tetragonal P42/nmc ZrO2 co-doped with Sc on 6.25% of cation sites and H on 3.12% of anion sites, zero stress, one Zr30Sc2O62H2 special quasirandom structure (SQS) by HSE06 on r²SCAN+rVV10 geometries (remark: the same calculation in r2SCAN+rVV10 missed its lab check) → relative energy with respect to the ferroelectric Pca2_1 phase 28.6 meV per formula unit
monoclinic (P21/c) HfO2 with Ba on 6.25% of the cation sites and Mo on 6.25% of the cation sites, stress-free, one quasi-random Hf28Ba2Mo2O64 cell by DFT (LDA) (remark: not checked against measurements) → relative energy with respect to the ferroelectric Pca2_1 phase -16.9 meV per formula unit
yttrium- and molybdenum-codoped HfO2, space group Pbcn (No. 60), cation-site fractions 12.5% Y and 6.25% Mo, zero stress, one Hf26Y4Mo2O64 special quasirandom structure (SQS) by r²SCAN+rVV10 (remark: not checked against measurements) → relative energy with respect to the ferroelectric Pca2_1 phase 59.7 meV per formula unit
non-polar orthorhombic (Pbcn) HfO2 with Ca on 6.25% of the cation sites and Ta on 12.5% of the cation sites, stress-free, one quasi-random Hf26Ta4Ca2O64 cell by HSE06 on r²SCAN+rVV10 geometries (remark: not checked against measurements) → relative energy with respect to the ferroelectric Pca2_1 phase -18.1 meV per formula unit
Al-doped m-Hf0.25Zr0.75O2 (P21/c), 6.25 cat% Al, with 1.56% compensating O vacancies, zero stress, one Zr23Hf7Al2O63 special quasirandom structure (SQS) by r²SCAN+rVV10 (remark: not checked against measurements) → relative energy with respect to the ferroelectric Pca2_1 phase -30.7 meV per formula unit
monoclinic ZrO2, space group P21/c, anion-doped with carbon (1.56% of anion sites) and containing 1.56% compensating oxygen vacancies, Zr32CO62 periodic cell, no epitaxial constraint, relaxed lattice by DFT-PBEsol (remark: not checked against measurements) → relative energy with respect to the ferroelectric Pca2_1 phase -61.7 meV per formula unit
aluminum- and vanadium-codoped HfO2, space group Pbcn (No. 60), cation-site fractions 9.38% Al and 9.38% V, zero stress, one Hf26Al3V3O64 special quasirandom structure (SQS) by DFT (LDA) (remark: not checked against measurements) → relative energy with respect to the ferroelectric Pca2_1 phase 33.0 meV per formula unit
Hf0.5Zr0.5O2:Sc,V (9.38 and 9.38 cat%, respectively) in the monoclinic P21/c phase, zero stress, one Hf13Zr13Sc3V3O64 special quasirandom structure (SQS) by HSE06 on r²SCAN+rVV10 geometries (remark: not checked against measurements) → relative energy with respect to the ferroelectric Pca2_1 phase -51.6 meV per formula unit
Si+Ti co-substituted HfO2 with the tetragonal P42/nmc structure (cation-site fractions: 3.12% Si, 3.12% Ti), zero stress, one Hf30SiTiO64 special quasirandom structure (SQS) by r²SCAN+rVV10 (remark: this method missed its lab check; the tetragonal cell is distorted, and is tetragonal only on average) → relative energy with respect to the ferroelectric Pca2_1 phase 15.0 meV per formula unit
tetragonal Hf0.5Zr0.5O2 in P42/nmc with Si at 6.25% of the cation sites and uncompensated O vacancies at 1.56% of the O sites, zero stress, one Hf15Zr15Si2O63 special quasirandom structure (SQS) by DFT-PBEsol (remark: the same calculation in r2SCAN+rVV10 missed its lab check; the tetragonal cell is distorted, and is tetragonal only on average) → relative energy with respect to the ferroelectric Pca2_1 phase -8.8 meV per formula unit
germanium and tin co-doped ZrO2, antipolar orthorhombic phase (Pbca), at 3.12% and 3.12% of cation sites, respectively, zero stress, one Zr30GeSnO64 special quasirandom structure (SQS) by r²SCAN+rVV10 (remark: not checked against measurements) → relative energy with respect to the ferroelectric Pca2_1 phase 2.1 meV per formula unit